{"compound": "ordered Hg0.25Zn0.75O", "space_group": "P-4m2", "method": "revTPSS", "heat of formation [eV atom⁻¹]": -1.04}
{"compound": "HgSb2Se2Cl2", "space_group": "C2/m", "method": "PBEsol+D3", "remark": "doubtful: it includes the strain energy of another functional's geometry", "heat of formation [eV atom⁻¹]": -0.44}
{"compound": "ruthenium arsenide (RuAs4)", "space_group": "P-1", "method": "DFT (PBEsol)", "heat of formation [eV atom⁻¹]": -0.19}
{"compound": "AgHg2GaS4", "space_group": "I-42m", "method": "HSE06 hybrid DFT", "heat of formation [eV atom⁻¹]": -0.44}
{"compound": "gold aluminum selenide (AuAlSe2)", "space_group": "R-3m", "method": "PET-OMat-S (machine-learned potential)", "heat of formation [eV atom⁻¹]": -0.53}
{"compound": "Be2Pb3S3Se2", "space_group": "R-3m", "method": "r2SCAN meta-GGA", "heat of formation [eV atom⁻¹]": -0.45}
{"compound": "Au2ZnGe", "space_group": "Fm-3m", "method": "SOGGA", "heat of formation [eV atom⁻¹]": 0.01}
{"compound": "manganese palladium platinum oxide (MnPd2PtO6)", "space_group": "Cmmm", "method": "HSE06 hybrid DFT", "heat of formation [eV atom⁻¹]": -0.73}
{"compound": "IrRh2P3I5Cl", "space_group": "Cm", "method": "DFT-LDA", "heat of formation [eV atom⁻¹]": -0.65}
{"compound": "hafnium titanium niobium nitride (Hf2TiNbN4)", "space_group": "P3m1", "method": "DFT (PBEsol)", "heat of formation [eV atom⁻¹]": -1.67}
{"compound": "Au6As2O6SeS", "space_group": "R3", "method": "r2SCAN meta-GGA", "heat of formation [eV atom⁻¹]": -0.33}
{"compound": "Nb3S5Se", "space_group": "P3m1", "method": "r2SCAN+D3(BJ)", "heat of formation [eV atom⁻¹]": -1.23}
{"compound": "YInOSe2", "space_group": "P4/nmm", "method": "DFT (PBEsol)", "heat of formation [eV atom⁻¹]": -1.80}
{"compound": "Sr2Rh3Zn intermetallic", "space_group": "R-3m", "method": "HSE06 hybrid DFT", "remark": "doubtful: it includes the strain energy of another functional's geometry", "heat of formation [eV atom⁻¹]": -0.40}
{"compound": "CaMg2Ni2", "space_group": "I4/mmm", "method": "HSE06 hybrid DFT", "heat of formation [eV atom⁻¹]": -0.07}
{"compound": "titanium silver telluride (Ti6AgTe2)", "space_group": "P-62m", "method": "HSE06 hybrid DFT", "heat of formation [eV atom⁻¹]": -0.28}